{"formula": "YMgPt2P2", "sg": "P63/mmc", "xc": "r²SCAN", "orbital-resolved DOS at E_F for Y 4d (eV⁻¹ per Y atom)": 0.28, "orbital-resolved DOS at E_F for Pt 5d (eV⁻¹ per Pt atom)": 0.28, "orbital-resolved DOS at E_F for P 3p (eV⁻¹ per P atom)": 0.36}
{"formula": "Sc₂RhGeSi", "sg": "C2/m", "xc": "r²SCAN", "orbital-resolved DOS at E_F for Sc 3d (eV⁻¹ per Sc atom)": 0.70, "orbital-resolved DOS at E_F for Rh 4d (eV⁻¹ per Rh atom)": 0.43, "orbital-resolved DOS at E_F for Ge 4s (eV⁻¹ per Ge atom)": 0.011, "orbital-resolved DOS at E_F for Ge 4p (eV⁻¹ per Ge atom)": 0.14, "orbital-resolved DOS at E_F for Si 3p (eV⁻¹ per Si atom)": 0.25}
{"formula": "CrB-type ThCo", "xc": "r²SCAN", "orbital-resolved DOS at E_F for Th 6d (eV⁻¹ per Th atom)": 0.49, "orbital-resolved DOS at E_F for Th 5f (eV⁻¹ per Th atom)": 0.17, "orbital-resolved DOS at E_F for Co 3d (eV⁻¹ per Co atom)": 0.39}
{"formula": "Y₂Ti₃Sn₄", "sg": "Pnma", "xc": "r²SCAN", "orbital-resolved DOS at E_F for Y 4d (eV⁻¹ per Y atom)": 0.45, "orbital-resolved DOS at E_F for Ti 3d (eV⁻¹ per Ti atom)": 1.00, "orbital-resolved DOS at E_F for Sn 5s (eV⁻¹ per Sn atom)": 0.012, "orbital-resolved DOS at E_F for Sn 5p (eV⁻¹ per Sn atom)": 0.18}
{"formula": "SrPd₂SnSb", "sg": "P4/nmm", "xc": "r²SCAN", "orbital-resolved DOS at E_F for Sr 4d (eV⁻¹ per Sr atom)": 0.41, "orbital-resolved DOS at E_F for Pd 4d (eV⁻¹ per Pd atom)": 0.30, "orbital-resolved DOS at E_F for Sn 5s (eV⁻¹ per Sn atom)": 0.084, "orbital-resolved DOS at E_F for Sn 5p (eV⁻¹ per Sn atom)": 0.37, "orbital-resolved DOS at E_F for Sb 5s (eV⁻¹ per Sb atom)": 0.037, "orbital-resolved DOS at E_F for Sb 5p (eV⁻¹ per Sb atom)": 0.63}
{"formula": "ScMgZn", "sg": "P6₃/mmc", "xc": "r²SCAN", "orbital-resolved DOS at E_F for Sc 3d (eV⁻¹ per Sc atom)": 1.19, "orbital-resolved DOS at E_F for Zn 3d (eV⁻¹ per Zn atom)": 0.012}
{"formula": "Sr3Pa2PuAs6", "sg": "C2/m", "xc": "r2SCAN+rVV10", "orbital-resolved DOS at E_F for Sr 4d (eV⁻¹ per Sr atom)": 0.23, "orbital-resolved DOS at E_F for Pa 6d (eV⁻¹ per Pa atom)": 0.25, "orbital-resolved DOS at E_F for Pa 5f (eV⁻¹ per Pa atom)": 2.29, "orbital-resolved DOS at E_F for Pu 6d (eV⁻¹ per Pu atom)": 0.35, "orbital-resolved DOS at E_F for Pu 5f (eV⁻¹ per Pu atom)": 0.74, "orbital-resolved DOS at E_F for As 4s (eV⁻¹ per As atom)": 0.001}
{"formula": "Zr₄AuGeC₂", "sg": "P6̄m2", "xc": "r²SCAN", "orbital-resolved DOS at E_F for Zr 4d (eV⁻¹ per Zr atom)": 0.62, "orbital-resolved DOS at E_F for Au 5d (eV⁻¹ per Au atom)": 0.078, "orbital-resolved DOS at E_F for Ge 4s (eV⁻¹ per Ge atom)": 0.010, "orbital-resolved DOS at E_F for Ge 4p (eV⁻¹ per Ge atom)": 0.20, "orbital-resolved DOS at E_F for C 2p (eV⁻¹ per C atom)": 0.093}
{"formula": "PdSb₂ (palladium diantimonide)", "sg": "Pnnm", "xc": "r²SCAN", "orbital-resolved DOS at E_F for Pd 4d (eV⁻¹ per Pd atom)": 0.24, "orbital-resolved DOS at E_F for Sb 5s (eV⁻¹ per Sb atom)": 0.076, "orbital-resolved DOS at E_F for Sb 5p (eV⁻¹ per Sb atom)": 0.40}
{"formula": "Zr₄In₃", "sg": "P6/mmm", "xc": "r²SCAN", "orbital-resolved DOS at E_F for Zr 4d (eV⁻¹ per Zr atom)": 0.51, "orbital-resolved DOS at E_F for In 5s (eV⁻¹ per In atom)": 0.010, "orbital-resolved DOS at E_F for In 5p (eV⁻¹ per In atom)": 0.078}
{"formula": "Zr₂CTe", "sg": "R3m", "xc": "r²SCAN", "orbital-resolved DOS at E_F for Zr 4d (eV⁻¹ per Zr atom)": 0.29, "orbital-resolved DOS at E_F for C 2p (eV⁻¹ per C atom)": 0.044, "orbital-resolved DOS at E_F for Te 5s (eV⁻¹ per Te atom)": 0.007, "orbital-resolved DOS at E_F for Te 5p (eV⁻¹ per Te atom)": 0.028}
{"formula": "V3CrAl", "sg": "C2/m", "xc": "r²SCAN", "orbital-resolved DOS at E_F for V 3d (eV⁻¹ per V atom)": 1.15, "orbital-resolved DOS at E_F for Cr 3d (eV⁻¹ per Cr atom)": 0.72, "orbital-resolved DOS at E_F for Al 3p (eV⁻¹ per Al atom)": 0.38}